{"compound": "BCl2KO3Zn2", "space_group": "#155", "system": "-0.75% equibiaxial strain in (0001)", "method": "HSE06", "(0001) out-of-plane strain [%]": 0.940}
{"compound": "AlBN2", "space_group": "P-4m2", "system": "+1.5% shear strain between [100] and [001]", "method": "PBEsol on HSE06 bands+SOC", "electron mobility averaged over all directions at 300 K [cm² V⁻¹ s⁻¹]": 653.7, "hole mobility μh at 300 K (averaged over directions) [cm² V⁻¹ s⁻¹]": 91.01}